First-principles data

r²SCAN run on cubic SnSrO₃ finished: mass density = 6.30 g/cm³, energy above the convex hull of competing phases = 36 meV per atom, cohesive energy = 5.13 eV per atom; vs experiment: SnSrO3 (orthorhombic, Pnma): density = 6.56 g/cm³ (powder, X-ray density)
r²SCAN run on half-Heusler SnAuSc finished: mass density = 8.86 g/cm³, energy above the convex hull of competing phases = -167 meV per atom
r²SCAN run on monoclinic CdGeO₃ [C2/c, no. 15] finished: mass density = 5.94 g/cm³, energy above the convex hull of competing phases = 5 meV per atom, cohesive energy = 4.33 eV per atom; vs experiment: density = 5.7 g/cm³ (diopside type, direct density measurement)
r²SCAN run on trigonal Th₂N₂S [P3̄m1, no. 164] finished: mass density = 8.96 g/cm³, energy above the convex hull of competing phases = -290 meV per atom, cohesive energy = 7.16 eV per atom; vs experiment: density = 9.04 g/cm³ (Ce2O2S type, X-ray density, X-ray diffraction)
r²SCAN run on monoclinic Pt₃NiSi₄ [P2₁/m, no. 11] finished: mass density = 10.97 g/cm³, energy above the convex hull of competing phases = 5 meV per atom, cohesive energy = 5.68 eV per atom, D(EF) = 0.25 per eV per atom
r²SCAN run on rhombohedral CeB₂C [R3̄m, no. 166] finished: mass density = 6.06 g/cm³, energy above the convex hull of competing phases = -29 meV per atom, cohesive energy = 6.59 eV per atom, D(EF) = 0.54 per eV per atom
r2SCAN+rVV10 run on orthorhombic HgCuSeI [Pbam, no. 55] finished: mass density = 7.08 g/cm³, energy above the convex hull of competing phases = 24 meV per atom, cohesive energy = 2.49 eV per atom
r²SCAN run on orthorhombic FeMgC₂ [Amm2, no. 38] finished: mass density = 4.09 g/cm³, energy above the convex hull of competing phases = 250 meV per atom, cohesive energy = 5.15 eV per atom
r²SCAN run on MgV2TeO7 [P-1] finished: mass density = 4.34 g/cm³, energy above the convex hull of competing phases = 9 meV per atom, cohesive energy = 5.34 eV per atom
r²SCAN run on tetragonal CaSr₂BN₃ [P4/mmm, no. 123] finished: mass density = 3.85 g/cm³, energy above the convex hull of competing phases = 18 meV per atom, cohesive energy = 4.89 eV per atom
r2SCAN+rVV10 run on ZnHPO4·H2O [P1] finished: mass density = 2.78 g/cm³, energy above the convex hull of competing phases = 26 meV per atom, cohesive energy = 4.34 eV per atom
r²SCAN run on cubic Os₆Ta₂B [Fm3̄m, no. 225] finished: mass density = 19.90 g/cm³, energy above the convex hull of competing phases = 27 meV per atom, cohesive energy = 8.15 eV per atom, D(EF) = 0.38 per eV per atom
r²SCAN run on tetragonal InAgTe₂ [I4̄2d, no. 122] finished: mass density = 5.82 g/cm³, energy above the convex hull of competing phases = -37 meV per atom, cohesive energy = 2.83 eV per atom; vs experiment: density = 6.12 g/cm³ (chalcopyrite, X-ray), cohesive energy = 2.68 eV per atom (heat of atomization)
r²SCAN run on tetragonal MoB finished: mass density = 8.61 g/cm³, energy above the convex hull of competing phases = -107 meV per atom, cohesive energy = 6.44 eV per atom, D(EF) = 0.31 per eV per atom; vs experiment: density = 8.65 g/cm³ (α)
r²SCAN run on monoclinic FeMnGe₂ [P2₁, no. 4] finished: mass density = 7.81 g/cm³, energy above the convex hull of competing phases = 135 meV per atom, cohesive energy = 3.90 eV per atom, D(EF) = 0.46 per eV per atom
r²SCAN run on orthorhombic IrSbS [Pca2₁, no. 29] finished: mass density = 10.25 g/cm³, energy above the convex hull of competing phases = -108 meV per atom, cohesive energy = 4.79 eV per atom; vs experiment: IrSbS (tolovkite, P213): density = 10.5 g/cm³